Simulation summary

HSE06-D3(BJ)//r2SCAN+rVV10 with a ωB97M-V cluster correction predicts that the etch step (*Si)SiF3 → *SiF + SiF2(g) (SiF2 leaving; once the site has reacted with 2 HF) on Si(110) surface with each topmost Si atom bonded to one H atom (1.25 nm² cell) (remark: r2SCAN+rVV10 missed its lab check on desorption; may include the relief of strain in an etched pit) has a reaction energy to separated products of 0.76 eV and a desorption energy of the gas-phase product of 0.34 eV.
optB86b-vdW on r2SCAN geometries gives a Li dopant on a Zr site (LiZr) in ZrSi₂ (Cmcm, No. 63) (remark: not checked against measurements) a dissolution energy of Li with elemental bulk Li and Zr as reference states of 2.36 eV.
PBEsol ΔSCF on r2SCAN+rVV10 geometries gives an I atom (bonded to Hf, and to 2 Hf of the surface) of intact adsorbed HfI4 on clean (-111) face of HfO₂ in the monoclinic phase (coverage 0.76 per nm²) (remark: its lab check passed, but had no case like this) an I 3d5/2 BE (vs. E_vac of the adsorbate-free surface, one-point calibration to experiment) of 624.71 eV.
r2SCAN+rVV10 gives the etch step *TaF + *F → TaF2(g) (the Ta is an adatom, and takes F from the terrace) on Ta(110) with a terrace F coverage of 0.8 nm⁻² (1.23 nm² cell) (remark: not checked against measurements; the open-shell product is less sure) a reaction energy to the separated products of 4.98 eV and a desorption energy (E_des) of the gas-phase product of 5.32 eV.
r2SCAN with HSE06 band edges gives Ce on Si's site in GeSi3 (P-4m2) (an ordered alloy, on the 2g site with 2 Si + 2 Ge neighbours at a mean 2.38 Å) (remark: this method missed its lab check) a most positive thermodynamically stable charge state of 1 e and a minimum stable charge q_min of -1 e.
ωB97X-D3(BJ) predicts that the homogeneous gas-phase protolytic reaction between RhF₆ and CH₃OH producing Rh(CH₃O)F₅ and HF has an internuclear separation of the reacting Rh–F bond in the first reactant of 1.81 angstrom, a Mayer bond order of the first reactant's reacting rhodium–fluorine bond of 0.90, a Hirshfeld charge of Rh in the first reactant of 1.05 e, a d(H–O) of the reacting bond in the second reactant of 0.96 angstrom and a second-reactant Mayer bond order for the H–O bond that undergoes reaction of 0.98.
DD-PBE0 on HSE06 geometries predicts that the complex formed by a La dopant on a Hf site and a Ta dopant on a Hf site (LaHf–TaHf) in HfZrO₄ (Pc, No. 7) (polar orthorhombic phase, Hf and Zr in alternate (001) planes, charge -1, spin 1/2, about C1 symmetry, nucleus: O with 1 Hf at 2.12 Å, 2 Zr at 2.15 to 2.23 Å and 1 Ta at 2.23 Å, 2.23 Å from the atom with the most spin) has a ¹⁷O A_iso of 0.03 MHz, a uniaxial hyperfine constant b of the oxygen-17 nucleus (A∥ = a + 2b) of -3.29 MHz, a ¹⁷O nuclear quadrupole coupling e²Qq/h of -0.70 MHz and a net spin within the atom's Voronoi cell of 0.035 electrons.
a mean-field microkinetic model on optB88-vdW//rev-vdW-DF2 (worse than guessing on published processes) gives thermal atomic layer deposition of NiSi on NiSi(010) (Ni/Si-terminated, axes b < a < c), first dose CpNi(allyl), second dose Si₂H₆ (doses: 10 Pa for 2 s then 100 Pa for 10 s, with 5 s purges) (remark: this model missed its lab check; growth from the precursor alone may be false; the precursor already loosens a ligand as it lands; the model has no sink for the precursor's carbon, so any that stays limits growth; no sign that the precursor is stable; saturation is unsure, as dense layers rebuild the surface; near this end, the deposit may be partly another silicide or the metal; near this end, the cycles swing, perhaps falsely, and their mean is taken) a high-temperature end of the ALD window for a scan from 50 to 400 °C of 50 °C.
DFT-HSE06 gives As on N's site next to As on N's site in wurtzite GaN (P63mc) (charge +1, spin 1/2, about Cs symmetry, nucleus: Ga with 4 N at 1.95 to 1.96 Å, 3.31 Å from the atom with the most spin, mean of 2 alike) (remark: the isotropic part lacks core polarization) a principal value of A(⁶⁹Ga) closest to zero of -5.49 MHz, a ⁶⁹Ga A-tensor eigenvalue of intermediate magnitude of -7.63 MHz and a gallium-69 hyperfine parameter along the principal axis of strongest coupling of -8.21 MHz.
r2SCAN on HSE06 geometries gives a Bi dopant on a Zn site (BiZn) in zincite (ZnO) (charge +2, spin 1/2, about C3v symmetry, nucleus: Zn with 4 O at 1.93 to 2.08 Å, 2.08 Å from the atom with the most spin, mean of 3 alike) a quadrupole coupling constant of ⁶⁷Zn of 23.5 MHz and a net spin within the atom's Voronoi cell of 0.003 electrons.
r2SCAN on HSE06 geometries gives a Ni dopant on a Si site (NiSi) in zinc-blende SiGe (an ordered alloy, charge -1, spin 1/2, about Cs symmetry, nucleus: Ge with 1 Ni at 2.35 Å and 3 Si at 2.39 to 2.44 Å, 2.35 Å from the atom with the most spin, mean of 2 alike) (remark: not the lowest state that a search found; not HSE06's ground state; the isotropic part lacks core polarization) an isotropic hyperfine coupling A_iso of the ⁷³Ge nucleus of -50.7 MHz and a ⁷³Ge axial hyperfine parameter b (defined by A∥ = a + 2b) of -3.46 MHz.
a mean-field microkinetic model on rev-vdW-DF2 (worse than guessing on published processes) gives thermal atomic layer deposition of Mo₅Si₃ from Mo(CO)₆ followed by SiH₃Cl on the Si-terminated Mo₅Si₃(110) surface (doses: 10 Pa for 2 s then 100 Pa for 10 s, with 5 s purges) (remark: this model missed its lab check; growth from the precursor alone may be false; the model has no sink for the precursor's carbon, so any that stays limits growth; some by-products' volatility is assumed; no growth of Mo5Si3, with solid MoC favoured; that may be false, as this functional puts deposition too far uphill) a net Mo loading per cycle at T = 100 °C of 0.00 atoms/nm², a net Si loading per cycle at T = 100 °C of 0.00 atoms/nm², a net Mo loading per cycle at T = 200 °C of 0.00 atoms/nm² and a net Si loading per cycle at T = 200 °C of 0.00 atoms/nm².
PBEsol on HSE06 geometries predicts that Ga on Al's site next to Si on Al's site in theta-Al2O3 (C2/m) (charge 0, spin 1/2, on the Al site with 4 O at a mean 1.77 Å and the Al site with 4 O at a mean 1.77 Å, about C1 symmetry, nucleus: O with 1 Si at 1.68 Å and 2 Al at 1.90 to 1.95 Å, 1.68 Å from the atom with the most spin) (remark: this charge is never the stable one; the sign means little, as η is near 1) has a ¹⁷O nuclear quadrupole coupling e²Qq/h of 3.75 MHz.
DFT-r2SCAN predicts that the V_N–C complex in TaN (P-62m, No. 189) (C next to 5 Ta, including the vacancy's formation, C taken from diamond, removed N referred to the pure element) (remark: not checked against measurements) has a heat of solution without zero-point correction of 1.26 eV.
PW6B95-D3(BJ)//ωB97X-D3(BJ) gives the product complex of the gas-phase silylation ScCp2Cl + SiH4 → Sc(SiH3)CpCl + CpH (singlet) (remark: not checked against measurements) a relative enthalpy ΔH at 298 K (isolated reactants taken as zero) of 119.4 kJ mol⁻¹.
RPBE on rescaled rev-vdW-DF2 geometries predicts that Zn-doped Ti(0001) (one substitutional Zn in the topmost layer) (remark: the same calculation in rev-vdW-DF2 missed its lab check on pure metals; magnetic, but relaxed without spin) has a reaction energy ΔE for host + Zn(s) → Zn-substituted host + Ti(s) of -0.85 eV and an E_seg (vs. equivalent site 4.5 Å deep, negative when this site is preferred) of -0.53 eV.